{"compound": "La3Nb2N5Se2", "space_group": "I4/mmm, no. 139", "method": "DFT-r2SCAN", "calculated E_g (direct) [eV]": 0.10}
{"compound": "Y2AuSi", "space_group": "P2_1/m, no. 11", "method": "DFT-r2SCAN", "imaginary dielectric function ε_2 (interband only) at 3 eV": 8.0, "imaginary dielectric function ε_2 (interband only) at 5 eV": 8.6}
{"compound": "Ca2Mg12Al7", "space_group": "P-3", "method": "DFT-r2SCAN", "optical reflectivity R at 450 nm [%]": 78, "optical reflectivity R at 550 nm [%]": 77, "optical reflectivity R at 633 nm [%]": 76, "optical reflectivity R at 650 nm [%]": 75}
{"compound": "C16H40CuN14", "space_group": "I4/m, no. 87", "method": "r2SCAN+rVV10", "shear modulus [GPa]": 2.5, "E [GPa]": 6.9, "ν": 0.40, "mass density [g cm⁻³]": 1.33, "bulk modulus [GPa]": 11.7, "Ranganathan–Ostoja-Starzewski anisotropy index": 1.9}
{"compound": "lanthanum indium oxide", "space_group": "P6_3cm, no. 185", "method": "DFT-r2SCAN", "average QTAIM charge of La [e]": 2.16, "average QTAIM charge of In [e]": 1.88, "average QTAIM charge of O [e]": -1.35}
{"compound": "Sr2Rh3Si", "space_group": "R-3m", "method": "DFT-r2SCAN", "average Bader volume per Sr atom [Å^3]": 16.3, "average Bader volume per Rh atom [Å^3]": 20.7, "average Bader volume per Si atom [Å^3]": 16.4}
{"compound": "Ti2Co4GaGe", "space_group": "R-3m", "method": "DFT-r2SCAN", "per-atom electron population of the occupied Ga(4p) states": 2.8, "mean energy of the filled gallium 4p states measured from the Fermi level [eV]": -3.61, "per-atom electron population of the occupied Ge(4s) states": 1.4, "mean energy of the filled germanium 4s states measured from the Fermi level [eV]": -10.12, "per-atom electron population of the occupied Ge(4p) states": 3.3, "mean energy of the filled germanium 4p states measured from the Fermi level [eV]": -4.43}
{"compound": "GaWMoO6", "space_group": "Pc, no. 7", "method": "DFT-HSE06", "calculated E_g (direct) [eV]": 1.22}